Relaxed structures from a DFT study of Cl on C's site at the Si core of the Frank partial of vacancy type in SiC (P63mc)

They can include metastable forms and reference structures, such as a clean host or a free molecule. Learned potentials proposed many of the starting structures, and made any amorphous part.

The defect in the perfect supercell (C383ClSi384, charge +2, net moment 1 μB), relaxed in r2SCAN:
768
Lattice="15.992 -20.1532 0 15.992 20.1532 0 0 0 12.3107" pbc="T T T"
C 15.995 -18.208 0.007
C 17.772 -15.735 0.001
C 10.66 -13.225 0
C 15.992 -13.225 0
C 21.324 -13.223 0
Si 14.213 -12.59 -0.001
Si 19.548 -12.589 -0.001
C 8.885 -10.701 0
C 14.215 -10.699 0
C 19.546 -10.699 0.001
Si 10.662 -10.076 0
Si 15.992 -10.073 0
Si 21.323 -10.075 0
C 10.663 -8.188 0
C 15.992 -8.187 0
C 21.322 -8.188 0
Si 7.113 -7.564 0
Si 12.44 -7.556 0
Si 17.769 -7.555 0
Si 23.098 -7.558 0
C 7.113 -5.666 0
C 12.44 -5.662 0.001
C 17.769 -5.662 0
C 23.098 -5.663 0
Si 10.666 -5.04 0
Si 15.993 -5.038 0
Si 21.32 -5.039 0
Si 26.646 -5.043 0
C 5.337 -3.156 0.002
C 10.665 -3.151 0.001
C 15.993 -3.15 0
C 21.321 -3.151 0
C 26.651 -3.152 -0.001
Si 8.894 -2.521 0
Si 14.218 -2.519 0
Si 19.544 -2.519 0
Si 24.869 -2.52 -0.001
C 8.891 -0.625 0
C 14.217 -0.625 0.001
C 19.544 -0.625 0
C 24.872 -0.625 0
C 30.154 -0.647 0.002
Si 10.672 0 0
Si 15.994 -0.001 0
Si 21.319 -0.001 0
C 5.342 1.891 -0.001
C 10.665 1.888 0
C 15.993 1.887 0
C 21.321 1.887 0
C 26.647 1.888 0.001
Si 12.444 2.519 0
Si 17.769 2.517 0
Si 23.095 2.519 0
C 7.112 4.417 0
C 12.44 4.413 0
C 17.769 4.412 0
C 23.099 4.413 0
C 28.428 4.42 0
Si 10.665 5.038 0
Si 15.993 5.034 0
Si 21.321 5.036 0
Si 26.647 5.043 -0.001
C 10.662 6.925 0
C 15.992 6.924 0
C 21.323 6.925 0
Si 8.886 7.558 0
Si 14.215 7.552 0
Si 19.546 7.551 0
Si 24.874 7.558 0
C 14.214 9.448 0
C 19.547 9.448 0
C 8.884 9.452 0
Si 10.66 10.072 0
Si 15.991 10.063 -0.001
Si 21.325 10.068 -0.001
C 10.659 11.962 0
C 15.991 11.957 -0.001
C 21.326 11.959 -0.001
Si 12.434 12.587 0
C 12.436 14.486 0
Si 15.083 -17.614 1.537
C 15.101 -15.734 1.541
Si 13.319 -15.105 1.539
Si 18.66 -15.103 1.538
C 13.326 -13.223 1.539
C 18.658 -13.224 1.54
Si 11.547 -12.592 1.539
Si 16.88 -12.589 1.538
C 11.55 -10.699 1.539
C 16.881 -10.699 1.539
C 22.211 -10.7 1.539
Si 7.997 -10.08 1.539
Si 13.327 -10.074 1.539
Si 18.657 -10.073 1.539
C 7.998 -8.19 1.539
C 13.327 -8.187 1.539
C 18.657 -8.188 1.539
C 23.987 -8.189 1.539
Si 9.777 -7.559 1.539
Si 15.104 -7.555 1.539
Si 20.433 -7.556 1.539
Si 25.762 -7.561 1.539
C 9.776 -5.663 1.54
C 15.105 -5.662 1.539
C 20.434 -5.663 1.539
C 25.763 -5.665 1.539
Si 8.004 -5.044 1.54
Si 13.329 -5.039 1.539
Si 18.657 -5.038 1.539
Si 23.983 -5.041 1.539
C 2.685 -3.181 1.54
C 8.001 -3.153 1.54
C 13.329 -3.15 1.539
C 18.657 -3.15 1.539
C 23.986 -3.152 1.538
C 29.315 -3.156 1.542
Si 6.234 -2.526 1.54
Si 11.555 -2.52 1.54
Si 16.881 -2.519 1.539
Si 22.206 -2.52 1.539
Si 27.528 -2.522 1.539
Cl 0.888 -0.626 1.531
C 6.233 -0.626 1.541
C 11.553 -0.625 1.54
C 16.88 -0.625 1.539
C 22.208 -0.625 1.539
C 27.536 -0.625 1.541
Si 8.019 0.002 1.54
Si 13.332 -0.001 1.539
Si 18.656 -0.001 1.539
Si 23.98 0 1.538
Si 29.294 0.012 1.534
Si 3.022 0.123 1.543
C 2.684 1.91 1.542
C 8.003 1.889 1.54
C 13.329 1.887 1.539
C 18.657 1.887 1.539
C 23.984 1.888 1.539
C 29.314 1.89 1.537
Si 9.784 2.521 1.54
Si 15.106 2.518 1.539
Si 20.432 2.518 1.539
Si 25.755 2.521 1.538
Si 4.49 2.557 1.541
C 4.449 4.429 1.54
C 9.776 4.414 1.54
C 15.104 4.413 1.539
C 20.434 4.413 1.539
C 25.763 4.414 1.538
Si 8.003 5.042 1.54
Si 13.329 5.035 1.539
Si 18.657 5.034 1.539
Si 23.984 5.038 1.539
C 7.997 6.928 1.539
C 13.327 6.924 1.539
C 18.658 6.924 1.539
C 23.988 6.926 1.539
Si 6.222 7.562 1.539
Si 11.55 7.554 1.539
Si 16.881 7.551 1.539
Si 22.211 7.554 1.539
C 11.548 9.449 1.539
C 16.881 9.448 1.539
C 22.212 9.45 1.539
Si 7.996 10.076 1.539
Si 13.324 10.066 1.539
Si 18.659 10.063 1.539
C 13.323 11.958 1.539
C 18.66 11.958 1.539
Si 15.098 12.572 1.539
Si 20.444 12.575 1.539
C 15.099 14.475 1.54
C 20.45 14.476 1.54
Si 18.681 15.049 1.539
Si 13.316 15.098 1.54
Si 16.881 17.26 1.54
C 15.985 -18.242 3.091
Si 17.781 -17.618 3.097
C 17.768 -15.74 3.077
Si 15.989 -15.103 3.077
C 10.661 -13.225 3.078
C 15.992 -13.223 3.078
C 21.324 -13.223 3.079
Si 14.213 -12.589 3.078
Si 19.548 -12.59 3.079
C 8.885 -10.701 3.078
C 14.216 -10.699 3.078
C 19.546 -10.7 3.078
Si 10.662 -10.076 3.078
Si 15.992 -10.073 3.078
Si 21.323 -10.075 3.078
C 10.663 -8.188 3.078
C 15.992 -8.187 3.078
C 21.322 -8.188 3.078
Si 7.113 -7.563 3.079
Si 12.44 -7.556 3.078
Si 17.769 -7.555 3.078
Si 23.098 -7.558 3.078
C 7.112 -5.666 3.079
C 12.44 -5.662 3.078
C 17.769 -5.662 3.078
C 23.098 -5.664 3.078
Si 5.342 -5.051 3.082
Si 10.666 -5.04 3.079
Si 15.993 -5.038 3.078
Si 21.32 -5.039 3.078
Si 26.646 -5.045 3.078
C 5.336 -3.155 3.078
C 10.665 -3.151 3.079
C 15.993 -3.15 3.078
C 21.321 -3.151 3.078
C 26.65 -3.153 3.078
Si 3.572 -2.54 3.091
Si 8.894 -2.521 3.079
Si 14.218 -2.519 3.078
Si 19.544 -2.519 3.078
Si 24.868 -2.521 3.078
C 3.585 -0.63 3.098
C 8.892 -0.625 3.081
C 14.217 -0.625 3.078
C 19.544 -0.625 3.078
C 24.87 -0.626 3.077
C 30.182 -0.631 3.089
Si 5.392 0.006 3.099
Si 10.672 0 3.079
Si 15.994 -0.001 3.078
Si 21.318 -0.001 3.077
Si 26.637 0.002 3.076
C 5.344 1.891 3.082
C 10.666 1.888 3.079
C 15.993 1.887 3.078
C 21.32 1.887 3.078
C 26.649 1.888 3.078
Si 7.129 2.527 3.082
Si 12.444 2.519 3.079
Si 17.769 2.517 3.078
Si 23.094 2.519 3.077
Si 28.416 2.528 3.079
C 7.112 4.417 3.079
C 12.44 4.413 3.078
C 17.769 4.412 3.078
C 23.098 4.413 3.077
C 28.428 4.417 3.078
Si 5.34 5.05 3.084
Si 10.666 5.038 3.079
Si 15.993 5.034 3.078
Si 21.321 5.036 3.078
Si 26.646 5.042 3.077
C 10.662 6.925 3.078
C 15.992 6.924 3.078
C 21.323 6.925 3.078
Si 8.886 7.558 3.079
Si 14.215 7.552 3.078
Si 19.546 7.552 3.078
Si 24.875 7.558 3.078
C 14.214 9.448 3.078
C 19.547 9.448 3.079
C 8.884 9.452 3.078
Si 10.66 10.072 3.078
Si 15.991 10.063 3.079
Si 21.325 10.068 3.079
C 10.659 11.962 3.078
C 15.991 11.957 3.08
C 21.326 11.96 3.08
Si 12.433 12.586 3.079
Si 17.771 12.572 3.081
C 12.435 14.485 3.079
C 17.77 14.476 3.081
Si 15.98 15.049 3.096
C 15.982 16.972 3.095
Si 14.193 17.612 3.083
Si 31.807 0.124 3.381
Si 15.078 -17.595 4.649
C 15.1 -15.723 4.62
Si 13.315 -15.102 4.617
Si 18.661 -15.107 4.62
C 13.325 -13.221 4.617
C 18.657 -13.225 4.616
Si 11.546 -12.591 4.617
Si 16.881 -12.588 4.617
C 11.55 -10.699 4.617
C 16.881 -10.698 4.616
C 22.211 -10.7 4.617
Si 7.998 -10.079 4.617
Si 13.327 -10.073 4.617
Si 18.657 -10.073 4.617
C 7.998 -8.19 4.618
C 13.328 -8.187 4.617
C 18.657 -8.187 4.617
C 23.987 -8.189 4.617
Si 9.776 -7.559 4.617
Si 15.105 -7.555 4.617
Si 20.433 -7.556 4.617
Si 25.761 -7.561 4.617
C 9.776 -5.663 4.617
C 15.105 -5.662 4.617
C 20.434 -5.663 4.617
C 25.762 -5.665 4.617
Si 8.004 -5.043 4.619
Si 13.329 -5.038 4.617
Si 18.657 -5.038 4.617
Si 23.983 -5.041 4.617
C 8.001 -3.153 4.617
C 13.329 -3.15 4.617
C 18.657 -3.15 4.617
C 23.985 -3.152 4.616
C 29.315 -3.156 4.619
C 2.666 -3.148 4.617
Si 6.232 -2.526 4.623
Si 11.556 -2.52 4.618
Si 16.881 -2.519 4.617
Si 22.206 -2.52 4.616
Si 27.528 -2.526 4.618
C 0.892 -0.63 4.643
C 6.237 -0.629 4.63
C 11.554 -0.625 4.618
C 16.88 -0.625 4.617
C 22.207 -0.625 4.616
C 27.524 -0.629 4.619
Si 2.679 0.016 4.636
Si 8.018 0.001 4.623
Si 13.332 -0.001 4.617
Si 18.656 -0.001 4.616
Si 23.979 0 4.616
Si 29.272 0.007 4.649
C 2.67 1.89 4.622
C 8.004 1.888 4.62
C 13.329 1.887 4.617
C 18.657 1.887 4.617
C 23.984 1.888 4.616
C 29.31 1.892 4.62
Si 4.456 2.529 4.624
Si 9.784 2.521 4.619
Si 15.106 2.518 4.617
Si 20.431 2.518 4.616
Si 25.755 2.522 4.617
C 4.444 4.416 4.617
C 9.775 4.414 4.617
C 15.104 4.413 4.617
C 20.434 4.413 4.616
C 25.763 4.415 4.616
Si 8.003 5.041 4.619
Si 13.329 5.035 4.617
Si 18.657 5.034 4.617
Si 23.984 5.038 4.616
C 7.997 6.927 4.617
C 13.327 6.924 4.617
C 18.658 6.924 4.617
C 23.988 6.926 4.617
Si 6.222 7.562 4.619
Si 11.55 7.554 4.617
Si 16.881 7.551 4.617
Si 22.211 7.555 4.617
C 11.548 9.449 4.617
C 16.881 9.448 4.617
C 22.212 9.45 4.618
Si 7.995 10.076 4.617
Si 13.325 10.067 4.617
Si 18.659 10.065 4.618
C 13.323 11.958 4.618
C 18.659 11.959 4.619
Si 15.098 12.574 4.622
Si 20.438 12.586 4.618
C 15.095 14.475 4.628
C 20.436 14.488 4.617
Si 13.315 15.101 4.621
Si 18.662 15.099 4.622
Si 16.883 17.613 4.634
C 15.989 -18.261 6.158
Si 17.769 -17.623 6.166
C 17.768 -15.736 6.156
Si 15.992 -15.099 6.16
C 10.66 -13.225 6.155
C 15.993 -13.22 6.155
C 21.323 -13.226 6.156
Si 14.213 -12.588 6.156
Si 19.548 -12.59 6.156
C 8.885 -10.701 6.156
C 14.215 -10.697 6.155
C 19.546 -10.7 6.155
Si 10.662 -10.076 6.156
Si 15.992 -10.072 6.155
Si 21.323 -10.075 6.156
C 10.663 -8.188 6.156
C 15.992 -8.187 6.155
C 21.322 -8.188 6.156
Si 7.111 -7.561 6.156
Si 12.44 -7.556 6.156
Si 17.769 -7.555 6.156
Si 23.097 -7.558 6.156
C 7.109 -5.664 6.156
C 12.44 -5.662 6.156
C 17.769 -5.662 6.156
C 23.098 -5.664 6.155
Si 5.336 -5.045 6.158
Si 10.666 -5.04 6.156
Si 15.993 -5.038 6.156
Si 21.32 -5.039 6.155
Si 26.645 -5.045 6.156
C 5.333 -3.152 6.157
C 10.665 -3.151 6.156
C 15.993 -3.15 6.156
C 21.321 -3.151 6.155
C 26.649 -3.154 6.156
Si 3.562 -2.523 6.163
Si 8.893 -2.521 6.158
Si 14.218 -2.519 6.156
Si 19.543 -2.519 6.155
Si 24.867 -2.521 6.155
C 3.557 -0.626 6.157
C 8.892 -0.626 6.159
C 14.217 -0.625 6.156
C 19.544 -0.625 6.155
C 24.867 -0.626 6.155
C 30.2 -0.626 6.158
Si 5.342 0.002 6.162
Si 10.672 -0.001 6.158
Si 15.994 -0.001 6.156
Si 21.317 -0.001 6.155
Si 26.633 0.001 6.16
Si 31.97 0.008 6.201
C 5.336 1.888 6.157
C 10.665 1.887 6.157
C 15.993 1.887 6.156
C 21.32 1.887 6.155
C 26.646 1.888 6.155
Si 7.118 2.523 6.158
Si 12.444 2.519 6.156
Si 17.769 2.517 6.156
Si 23.093 2.52 6.154
Si 28.413 2.529 6.162
C 7.109 4.414 6.156
C 12.44 4.413 6.156
C 17.769 4.412 6.156
C 23.098 4.414 6.155
C 28.426 4.418 6.155
Si 5.336 5.043 6.158
Si 10.665 5.038 6.157
Si 15.993 5.034 6.156
Si 21.32 5.036 6.155
Si 26.646 5.043 6.155
C 10.662 6.925 6.156
C 15.992 6.924 6.156
C 21.323 6.925 6.156
Si 8.886 7.558 6.156
Si 14.216 7.552 6.156
Si 19.546 7.552 6.156
Si 24.874 7.558 6.156
C 14.215 9.449 6.156
C 19.547 9.449 6.156
C 8.884 9.451 6.156
Si 10.66 10.072 6.156
Si 15.992 10.065 6.157
Si 21.324 10.071 6.156
C 10.659 11.962 6.156
C 15.993 11.958 6.157
C 21.324 11.963 6.156
Si 12.433 12.587 6.157
Si 17.77 12.585 6.157
C 12.433 14.484 6.156
C 17.768 14.487 6.156
Si 15.99 15.1 6.162
C 15.988 16.997 6.157
Si 14.206 17.626 6.161
Si 15.094 -17.615 7.693
C 15.099 -15.729 7.691
Si 13.32 -15.103 7.693
Si 18.661 -15.106 7.696
C 13.325 -13.221 7.693
C 18.658 -13.224 7.694
Si 11.547 -12.591 7.694
Si 16.882 -12.586 7.695
C 11.55 -10.699 7.694
C 16.881 -10.697 7.694
C 22.211 -10.701 7.695
Si 7.997 -10.079 7.694
Si 13.326 -10.073 7.694
Si 18.658 -10.073 7.694
C 7.998 -8.189 7.695
C 13.328 -8.187 7.694
C 18.657 -8.187 7.694
C 23.986 -8.189 7.694
Si 9.776 -7.558 7.695
Si 15.105 -7.555 7.695
Si 20.433 -7.556 7.695
Si 25.761 -7.561 7.695
C 9.775 -5.663 7.695
C 15.105 -5.662 7.695
C 20.434 -5.662 7.694
C 25.762 -5.665 7.694
Si 8.002 -5.042 7.695
Si 13.33 -5.038 7.695
Si 18.657 -5.038 7.695
Si 23.983 -5.041 7.694
C 2.665 -3.152 7.696
C 7.999 -3.152 7.695
C 13.329 -3.15 7.695
C 18.657 -3.15 7.694
C 23.985 -3.152 7.694
C 29.313 -3.159 7.692
Si 6.228 -2.522 7.695
Si 11.556 -2.52 7.695
Si 16.881 -2.519 7.695
Si 22.206 -2.52 7.694
Si 27.532 -2.523 7.694
C 0.891 -0.627 7.696
C 6.224 -0.626 7.695
C 11.555 -0.625 7.695
C 16.881 -0.625 7.695
C 22.205 -0.626 7.693
C 27.531 -0.626 7.691
Si 2.668 0.004 7.699
Si 8.007 0 7.695
Si 13.332 -0.001 7.695
Si 18.656 -0.001 7.694
Si 23.976 0 7.693
Si 29.297 0.002 7.693
C 2.67 1.888 7.695
C 8 1.887 7.695
C 13.329 1.887 7.695
C 18.657 1.887 7.694
C 23.982 1.888 7.693
C 29.313 1.891 7.694
Si 4.449 2.524 7.695
Si 9.78 2.52 7.695
Si 15.106 2.518 7.695
Si 20.432 2.518 7.694
Si 25.752 2.523 7.693
C 4.443 4.415 7.695
C 9.774 4.413 7.695
C 15.104 4.412 7.695
C 20.434 4.413 7.694
C 25.761 4.415 7.693
Si 8.001 5.04 7.695
Si 13.329 5.035 7.695
Si 18.657 5.034 7.694
Si 23.983 5.039 7.694
C 7.996 6.926 7.695
C 13.327 6.925 7.695
C 18.658 6.924 7.694
C 23.987 6.927 7.694
Si 6.221 7.56 7.695
Si 11.551 7.555 7.695
Si 16.881 7.551 7.695
Si 22.21 7.555 7.694
C 11.549 9.45 7.695
C 16.882 9.448 7.695
C 22.212 9.451 7.694
Si 7.995 10.076 7.695
Si 13.325 10.069 7.695
Si 18.659 10.068 7.695
C 13.325 11.96 7.695
C 18.659 11.961 7.695
Si 15.101 12.584 7.695
Si 20.437 12.589 7.695
C 15.101 14.484 7.695
C 20.435 14.488 7.695
Si 13.32 15.103 7.694
Si 18.661 15.106 7.695
Si 16.881 17.629 7.698
C 15.998 -18.247 9.214
Si 17.769 -17.62 9.224
C 17.769 -15.733 9.234
Si 15.99 -15.102 9.23
C 10.659 -13.224 9.233
C 15.992 -13.22 9.231
C 21.323 -13.226 9.233
Si 14.213 -12.588 9.233
Si 19.548 -12.59 9.233
C 8.885 -10.7 9.233
C 14.215 -10.697 9.233
C 19.546 -10.699 9.233
Si 10.662 -10.075 9.233
Si 15.992 -10.072 9.233
Si 21.323 -10.075 9.233
C 10.663 -8.188 9.233
C 15.992 -8.187 9.233
C 21.322 -8.188 9.233
Si 7.111 -7.562 9.233
Si 12.44 -7.556 9.233
Si 17.769 -7.555 9.233
Si 23.097 -7.558 9.233
C 7.11 -5.664 9.233
C 12.44 -5.662 9.233
C 17.769 -5.662 9.233
C 23.098 -5.664 9.233
Si 5.337 -5.046 9.232
Si 10.666 -5.04 9.233
Si 15.993 -5.038 9.233
Si 21.32 -5.039 9.233
Si 26.646 -5.044 9.232
C 5.334 -3.153 9.234
C 10.665 -3.151 9.234
C 15.993 -3.15 9.233
C 21.321 -3.151 9.233
C 26.65 -3.154 9.232
Si 3.563 -2.523 9.23
Si 8.893 -2.521 9.233
Si 14.218 -2.519 9.233
Si 19.544 -2.519 9.233
Si 24.868 -2.52 9.232
C 3.56 -0.626 9.235
C 8.891 -0.626 9.232
C 14.217 -0.625 9.234
C 19.544 -0.625 9.233
C 24.866 -0.626 9.23
C 30.192 -0.637 9.215
Si 5.341 0.002 9.229
Si 10.671 -0.001 9.233
Si 15.994 -0.001 9.233
Si 21.318 -0.001 9.233
Si 26.634 0.001 9.228
Si 31.958 0.018 9.216
C 5.335 1.888 9.234
C 10.665 1.887 9.233
C 15.993 1.887 9.233
C 21.32 1.887 9.233
C 26.643 1.889 9.229
Si 7.117 2.523 9.233
Si 12.444 2.519 9.233
Si 17.769 2.517 9.233
Si 23.094 2.519 9.233
Si 28.41 2.532 9.228
C 7.109 4.414 9.234
C 12.44 4.413 9.233
C 17.769 4.412 9.233
C 23.098 4.414 9.233
C 28.425 4.421 9.229
Si 5.336 5.043 9.232
Si 10.665 5.038 9.233
Si 15.993 5.034 9.233
Si 21.321 5.036 9.233
Si 26.646 5.043 9.232
C 10.662 6.925 9.233
C 15.992 6.924 9.233
C 21.323 6.925 9.233
Si 8.886 7.558 9.233
Si 14.216 7.552 9.233
Si 19.546 7.552 9.233
Si 24.874 7.559 9.233
C 14.215 9.449 9.233
C 19.547 9.449 9.233
C 8.884 9.451 9.233
Si 10.66 10.072 9.233
Si 15.992 10.066 9.232
Si 21.325 10.07 9.233
C 10.659 11.962 9.233
C 15.993 11.958 9.232
C 21.325 11.962 9.233
Si 12.433 12.588 9.232
Si 17.77 12.585 9.232
C 12.434 14.485 9.232
C 17.769 14.486 9.233
Si 15.991 15.101 9.228
C 15.989 16.995 9.234
Si 14.205 17.625 9.227
Si 15.08 -17.617 10.741
C 0.917 -0.647 10.737
Si 29.289 0.015 10.74
C 15.097 -15.726 10.763
Si 13.319 -15.104 10.768
Si 18.661 -15.104 10.77
C 13.324 -13.22 10.771
C 18.658 -13.223 10.772
Si 11.546 -12.59 10.771
Si 16.88 -12.589 10.771
C 11.549 -10.698 10.772
C 16.881 -10.698 10.772
C 22.211 -10.7 10.772
Si 7.998 -10.079 10.772
Si 13.326 -10.074 10.772
Si 18.657 -10.073 10.772
C 7.998 -8.19 10.772
C 13.327 -8.187 10.772
C 18.657 -8.187 10.772
C 23.987 -8.189 10.772
Si 9.776 -7.559 10.772
Si 15.105 -7.555 10.772
Si 20.433 -7.556 10.772
Si 25.762 -7.561 10.772
C 9.776 -5.663 10.772
C 15.105 -5.662 10.772
C 20.434 -5.663 10.772
C 25.763 -5.665 10.772
Si 8.004 -5.044 10.771
Si 13.329 -5.038 10.772
Si 18.657 -5.038 10.772
Si 23.984 -5.04 10.772
C 2.67 -3.156 10.773
C 8.001 -3.153 10.773
C 13.329 -3.15 10.772
C 18.657 -3.15 10.772
C 23.986 -3.151 10.772
C 29.316 -3.158 10.77
Si 6.232 -2.526 10.768
Si 11.555 -2.52 10.772
Si 16.881 -2.519 10.772
Si 22.207 -2.52 10.772
Si 27.53 -2.52 10.768
C 6.234 -0.629 10.763
C 11.553 -0.625 10.772
C 16.881 -0.625 10.772
C 22.208 -0.625 10.772
C 27.523 -0.625 10.762
Si 2.674 0.012 10.758
Si 8.016 0.001 10.768
Si 13.332 -0.001 10.772
Si 18.656 -0.001 10.772
Si 23.98 -0.001 10.771
C 2.667 1.89 10.771
C 8.002 1.888 10.771
C 13.329 1.887 10.772
C 18.657 1.887 10.772
C 23.984 1.888 10.771
C 29.293 1.904 10.766
Si 4.452 2.528 10.768
Si 9.783 2.521 10.771
Si 15.106 2.518 10.772
Si 20.432 2.518 10.772
Si 25.756 2.522 10.77
C 4.444 4.416 10.773
C 9.775 4.414 10.772
C 15.104 4.413 10.772
C 20.434 4.413 10.772
C 25.764 4.415 10.771
Si 8.002 5.041 10.771
Si 13.329 5.035 10.772
Si 18.657 5.034 10.772
Si 23.985 5.038 10.772
C 7.997 6.927 10.772
C 13.327 6.924 10.772
C 18.658 6.924 10.772
C 23.988 6.926 10.772
Si 6.222 7.562 10.771
Si 11.55 7.554 10.772
Si 16.881 7.551 10.772
Si 22.211 7.554 10.772
C 11.548 9.449 10.772
C 16.881 9.448 10.772
C 22.212 9.45 10.771
Si 7.996 10.076 10.772
Si 13.324 10.067 10.772
Si 18.659 10.065 10.771
C 13.323 11.959 10.772
C 18.66 11.958 10.77
Si 15.098 12.575 10.767
Si 20.439 12.585 10.771
C 15.095 14.475 10.761
C 20.438 14.485 10.773
Si 13.316 15.103 10.768
Si 18.664 15.097 10.768
Si 16.889 17.617 10.758
Si 31.682 0.217 11.797
Si 17.776 -17.615 12.297
Si 15.988 -15.108 12.305
Si 5.343 -5.052 12.307
Si 3.572 -2.541 12.3
C 3.582 -0.63 12.3
Si 5.389 0.006 12.295
Si 26.642 0.001 12.306
Si 7.127 2.527 12.309
Si 28.412 2.532 12.304
Si 5.34 5.049 12.306
Si 17.771 12.572 12.308
C 17.771 14.475 12.309
Si 15.98 15.052 12.293
C 15.982 16.973 12.296
Si 14.192 17.617 12.309
